Simulation summary

According to r²SCAN, MgZnSiO4 in No. 146 has a volume of 12 Å^3/atom.
At the r²SCAN level, AgNiCoO4 in No. 62 shows a volume of 10 Å^3/atom.